* amorphous HfO2 with 6.7 OH/nm², reaction [I]* + HfCp(NMe2)3 → NMe2* + [I]Hf(C5H5)(NMe2)2 (HfCp(NMe2)3 = (cyclopentadienyl)tris(dimethylamido)hafnium) at a full inhibitor layer of iodoethane (bound by EtI → C2H5* + I*; 1.7 per nm²), at a gas pressure of 10 Pa, in a 1.19 nm² simulation cell: transition-state theory on rev-vdW-DF2//r2SCAN+rVV10 (remark: not checked against measurements; from a constrained structure, not a true saddle; one patch of a glass that a learned potential made; with estimated vibrations) log10 of the rate constant of the reaction from the adsorbed state in s⁻¹ (250 °C) -4.1